orthorhombic Sc3FeGa5 [Amm2, No. 38] | r²SCAN | partial DOS of Sc 3d states at E_F per eV and Sc atom 0.56 | partial DOS of Fe 3d states at E_F per eV and Fe atom 1.09 | partial DOS of Ga 4s states at E_F per eV and Ga atom 0.016 | partial DOS of Ga 4p states at E_F per eV and Ga atom 0.15